tetragonal SnCaSe2 (space group P4/mmm); rVV10 (remark: doubtful); SnSe–CaSe mixing energy (Fm-3m endmembers as reference) 2.368 meV/atom
Ca3SnSe4 (space group Pm-3m); HSE06 (remark: doubtful: it includes the strain energy of another functional's geometry); SnSe–CaSe mixing energy (Fm-3m endmembers as reference) 63.45 meV/atom
CaSn3Se4 (space group Pm-3m); PBE0-1/3 (remark: doubtful: it includes the strain energy of another functional's geometry); SnSe–CaSe mixing energy (Fm-3m endmembers as reference) 69.36 meV/atom